Calculated properties

tetragonal (P42/nmc) Hf0.5Zr0.5O2 with Y on 9.38% of the cation sites and P on 9.38% of the cation sites, stress-free, one quasi-random Hf13Zr13Y3P3O64 cell
functional: LDA
remark: the same calculation in r2SCAN+rVV10 missed its lab check
mean static permittivity (at fixed strain): 31.6
lowest principal static permittivity (at fixed strain): 23.1
middle principal static permittivity (at fixed strain): 29.8
highest principal static permittivity (at fixed strain): 42.1

α-cristobalite SiO₂(101) with a surface F concentration of 4.9 × 10¹⁴ atoms/cm², etch step (*O)2SiF2 + HF(g) → (*O)SiF3 + *OH (HF breaking the Si-O back bond; once the site has reacted with 1 HF), 1.63 nm² slab model
functional: transition-state theory on RPBE//r2SCAN+rVV10
remark: r2SCAN+rVV10 missed its lab check on barriers
log10 of the rate of crossing the barrier in s⁻¹ (from the gas at 1 Torr, per free site, 25 °C): -18.9
log10 of the rate of crossing the barrier in s⁻¹ (from the gas at 1 Torr, per free site, 250 °C): -9.9
log10 of the rate of crossing the barrier in s⁻¹ (from the gas at 1 Torr, per free site, 600 °C): -5.0

appearance of O⁺ from gaseous BOCl₂ under electron impact (co-products: BCl₂ + 2 e⁻)
functional: CCSD(T)//ωB97X-D3(BJ)
remark: not checked against measurements
thermochemical threshold energy at 0 K: 19.24 eV

one Ga atom on free-standing monolayer 1H-WSe2 with two Se vacancies, one in each face and as close as they can be, where it lands
functional: r2SCAN+rVV10
remark: this method missed its lab check
distance from the sheet's mid-plane: 2.66 Å